Computed values

[r²SCAN] Co2ZnAl3 (P4/mmm), (1 1 0)-oriented surface, t_film = 8.1 Å: mean nearest-neighbour (NN) spacing = 2.466 Å, slab thickness between the outermost nuclei = 6.750 Å, minimum interatomic distance = 2.387 Å
[r²SCAN] Zr2Ni4ZnAl (P-3m1): unit-cell parameter a = 4.068 Å, c lattice constant = 8.020 Å, mass per unit volume = 7.361 g/cc, mean nearest-neighbour (NN) spacing = 2.502 Å, minimum interatomic distance = 2.444 Å
[MS-B86bl] NpAu2Si2 (I4/mmm): average DOS within approximately ±0.4 eV of the Fermi level = 1.021 states/eV per atom, DOS spin polarization near E_F = 74.55 %, maximum atom-resolved spin moment = 3.736 μB
[SevenNet-0 (machine-learned potential)] TaSi2 (P3112), Ru_Ta center, substituted fraction x = 1/9: substitution energy = 1.18 eV
[SCAN+rVV10] SnMoSe4, Cl_Se center (next to 2 Mo and 1 Sn) in a sheet, substituted fraction x = 1/24 (remark: doubtful: it includes the strain energy of another functional's geometry): substitution energy = -0.93 eV
[rev-vdW-DF2+SOC] FeRh6Pt (P4/mmm), Au_Fe center, substituted fraction x = 1/4: average DOS within approximately ±0.4 eV of the Fermi level = 1.331 states/eV per atom, net spin magnetic moment per cell = 2.918 μB, maximum atom-resolved spin moment = 2.757 μB, maximum absolute m_orb over all atomic sites = 0.046 μB
[r2SCAN+D3(BJ)] ordered Hf0.5Ti0.5GeO4 (P2), neutral V_O center (site 3 of 4), simulation box of 24 atoms: theoretical widest DOS gap near the Fermi level E_F = 2.323 eV, theoretical energy of the lowest unoccupied state relative to the highest occupied state = 2.323 eV
[DFT-LDA] MgCo6GaC2 (Fm-3m), neutral Co_Mg center, simulation box of 40 atoms (remark: doubtful): net spin magnetic moment per cell = 7.823 μB
[SevenNet-l3i5 (machine-learned potential)] NaAgPbSe2 (P2/c): θ_D from elastic constants = 126.2 K
[r²SCAN] RhPt2Bi4, slab cut parallel to the (001) plane, ca. 12 Å thick, in the ordered crystal's own setting, outermost Bi sites occupied by As: theoretical bandgap = 0.00 eV
[GGA-PBEsol] HfTaMn2 (P4/mmm), (1 1 0)-oriented surface, t_film = 8.7 Å: electron work function = 4.55 eV
[WC] KHgSe (C2/m), (0 0 1)-oriented surface, t_film = 21.7 Å: ionization energy = 3.29 eV
[GGA-PBEsol] Ca2Au2Al, (100) film, about 15 Å thick (on the ordered crystal's own axes), with Ag for the outermost Au: average DOS within approximately ±0.2 eV of the Fermi level = 0.533 states/eV per atom
[GGA-PBEsol] LaSmRh4Si4 (Cmmm): average DOS within approximately ±0.4 eV of the Fermi level = 1.155 states/eV per atom, DOS spin polarization near E_F = 60.82 %
[GGA-PBEsol] Cu2HfS2Se (P-1), P_Se center, substituted fraction x = 1/4: theoretical energy of the lowest unoccupied state relative to the highest occupied state = 0.000 eV
[WC] YScO3 (R3), Pb_Sc center (site 2 of 2), substituted fraction x = 1/8: theoretical widest DOS gap near the Fermi level E_F = 2.798 eV, theoretical energy of the lowest unoccupied state relative to the highest occupied state = 0.280 eV; vs experiment: YScO3 (amorphous): band gap = 6.0 eV (film)